According to rev-vdW-DF2, Al(CH$_3$)I_ads on molybdenum (111) (remark: some starts fell apart, so it may be short-lived) has a minimum adsorbate–surface Al–Mo distance of 2.65 angstrom, a minimum adsorbate–surface C–Mo distance of 2.29 angstrom, a minimum adsorbate–surface I–Mo distance of 2.79 angstrom, an Al–C bond length in the adsorbate of 2.19 angstrom, a maximum C–H bond distance in the adsorbate of 1.12 angstrom and an Al–I bond length in the adsorbate of 2.84 angstrom.